DFT results

We ran HISS on Al replacing Ga in Ti$_{3}$Cu$_{2}$Ga in P4/mmm (substitution level 1/4) and found that its DOS within ~0.4 eV of E$_{F}$ is 0.718 states/eV per atom. When a (101) slab of Y$_{8}$Ti in I4/mmm (8.8 Å thin film) is calculated with DFT-r2SCAN, the work function Φ is 2.82 eV. When NbMoCoAl$_{9}$ in P312 is calculated with DFT-PBEsol, the DOS within ~0.4 eV of E$_{F}$ is 0.664 states/eV per atom. When In replacing Sn in CaSn$_{2}$S$_{3}$ in I4/mmm (substitution level 1/10) is calculated with LMBJ, the calculated max. energy gap near E$_{F}$ is 0.281 eV and the calculated highest occupied to lowest unoccupied eigenvalue gap is 0.000 eV. When Ti2CoAl2 in I4mm is calculated with DFT-HSE06, the DOS within ~0.4 eV of E$_{F}$ is 0.477 states/eV per atom. We ran HSEsol+SOC on a (11$\bar{2}$0) slab of Ba$_{2}$AuP in R$\bar{3}$m (4.6 Å thin film) and found that its VBM depth below vacuum is 3.53 eV. We ran HSEsol on B replacing Si (site 3 of 5) in Ta$_{3}$Si$_{5}$C$_{8}$ in Pm (substitution level 1/10) (remark: doubtful: the cell isn't fully relaxed) and found that its DOS within ~0.4 eV of E$_{F}$ is 0.246 states/eV per atom. When Zr2SiGeO8 in I-4m2 is calculated with DFT-HSE06, the bulk modulus B$_{0}$ is 221 GPa. When a (001) slab of pyrite-type SnN$_{2}$ (12.7 Å thin film) is calculated with optB86b-vdW, the calculated minimum direct band gap is 0.776 eV. We ran DFT-HSE06 on a (100) slab of SrMnSi in P4/nmm (3.9 Å thin film) (remark: doubtful: it includes the strain energy of another functional's geometry) and found that its surface energy per unit area is 0.95 J m⁻². We ran DFT-r2SCAN on a neutral missing In atom (site 2 of 2) in In$_{2}$GaN$_{3}$ in P31m (36-atom supercell) and found that its calculated highest occupied to lowest unoccupied eigenvalue gap is 0.000 eV. When a neutral Rb-on-Cs antisite defect in CsRb$_{2}$MgBr$_{5}$ in Immm (36-atom supercell) is calculated with DD-PBE0, the calculated max. energy gap near E$_{F}$ is 6.679 eV and the calculated highest occupied to lowest unoccupied eigenvalue gap is 6.679 eV. We ran MS1 on NaLiBe$_{2}$P$_{2}$ in P$\bar{3}$m1 and found that its effective mass of electrons is 0.43 m0. When a neutral missing Co atom in MgCoF$_{5}$ in C2/c (28-atom supercell) is calculated with DFT-r2SCAN (remark: not the ground state), the average outward displacement of the defect's nearest neighbors is 0.119 Å and the largest atomic shift in the host crystal is 0.710 Å. When MoCo$_{5}$ in P$\bar{6}$2m is calculated with DFT-PBEsol, the elastic constant C$_{13}$ is 160.3 GPa, the elastic constant C$_{33}$ is 509.8 GPa, the elastic constant C$_{44}$ is 121.2 GPa, the highest spin magnetic moment among all atomic sites is 0.881 Bohr magnetons, the Poisson's ratio ν$_{H}$ in the Hill approximation is 0.291 and the isotropic aggregate V$_{P}$ is 6.681 km/s. We ran DFT-r2SCAN on Ti$_{2}$Nb$_{4}$Mo$_{8}$AlAg in C2/m and found that its average distance from Al to its 8 nearest neighbors is 2.766 Å and its average distance from Ag to its 8 nearest neighbors is 2.794 Å. We ran SOGGA on Zn replacing Pd (next to 6 Ga and 3 U) in UPdGa in P$\bar{6}$2m (11.1% Zn-doped) and found that its DOS within ~0.4 eV of E$_{F}$ is 1.857 states/eV per atom, its degree of spin polarisation around E$_{F}$ is 68.14 %, its net spin magnetisation per cell is 19.85 Bohr magnetons and its highest spin magnetic moment among all atomic sites is 2.124 Bohr magnetons. We ran rev-vdW-DF2+SOC on a (110) slab of SrV$_{3}$O$_{8}$ in C2/m (4.7 Å thin film) and found that its E$_{vac}$ − E$_{CBM}$ is 5.57 eV. When W$_{2}$Al in P$\bar{3}$m1 is calculated with EAM (force field), the atomic volume is 17.1 Å³ per atom. When Hf$_{5}$AlSn$_{2}$ in C2/c is calculated with DFT-r2SCAN, the a-axis length is 12.34 Å, the b is 11.03 Å and the length of lattice vector c is 5.516 Å. When a neutral Si-on-Sn antisite in Ti4SnSiN2 in P-6m2 (32-atom cell, from the pure elements) is calculated with DFT-PBEsol, the defect formation enthalpy ΔH$_{f}$ is -0.39 eV. We ran r²SCAN+D3(BJ) on a (101) slab of ordered Rb$_{2}$S$_{0.5}$Se$_{0.5}$ in P4/mmm (9.0 Å thin film) and found that its VBM depth below vacuum is 3.05 eV. When a (100) slab of KNa$_{2}$P in Pmmn (4.9 Å thin film) is calculated with HSE12, the E$_{vac}$ − E$_{CBM}$ is 1.99 eV. We ran DFT-HSE06 on Cs$_{3}$RbCd$_{2}$Pb$_{2}$ in Pm and found that its calculated max. energy gap near E$_{F}$ is 0.508 eV and its calculated highest occupied to lowest unoccupied eigenvalue gap is 0.508 eV.